gaseous Ni(acac)⁻, triplet, anion of: (acetylacetonato)nickel | ωB97X-D3(BJ) | zero point energy (ZPE): 3.051 eV
gaseous NbCl3⁻, quartet, anion of: niobium trichloride | ωB97X-D3(BJ) | zero point energy (ZPE): 0.076 eV
gaseous AlCl3(PH3), name: trichloro(phosphine)aluminium | ωB97X-D3(BJ) | zero point energy (ZPE): 0.887 eV | lowest harmonic vibrational frequency: 65 cm⁻¹ | highest harmonic frequency ω_max: 2549 cm⁻¹
gaseous Co(tmeda), name: (tetramethylethylenediamine)cobalt | ωB97X-D3(BJ) (remark: a ground state's spin is unsure) | zero point energy (ZPE): 6.165 eV
gaseous Zn(NH2)⁺, singlet, cation of: amidozinc | ωB97X-D3(BJ) | zero point energy (ZPE): 0.673 eV
gaseous WOF4(AsH3)⁺, doublet, cation of: (arsine)tetrafluorooxotungsten | ωB97X-D3(BJ) | zero point energy (ZPE): 1.002 eV
gaseous W(PF3)2, name: bis(trifluorophosphine)tungsten | ωB97X-D3(BJ) | zero point energy (ZPE): 0.580 eV
gaseous Rh(CO)(CNMe), name: carbonyl(methyl isocyanide)rhodium | ωB97X-D3(BJ) | zero point energy (ZPE): 1.499 eV
gaseous AlH(OMe)⁻, singlet, anion of: hydrido(methoxo)aluminium | ωB97X-D3(BJ) | zero point energy (ZPE): 1.253 eV | lowest harmonic vibrational frequency: 123 cm⁻¹ | highest harmonic frequency ω_max: 3006 cm⁻¹
gaseous Au(PMe3), name: (trimethylphosphine)gold | ωB97X-D3(BJ) | zero point energy (ZPE): 3.125 eV
gaseous PdBr, name: palladium monobromide | ωB97X-D3(BJ) | zero point energy (ZPE): 0.016 eV | vibrational constant ωe: 263 cm⁻¹
gaseous Si(OMe)3(OAc)⁺, doublet, cation of: (acetato)trimethoxysilane | ωB97X-D3(BJ) | zero point energy (ZPE): 4.953 eV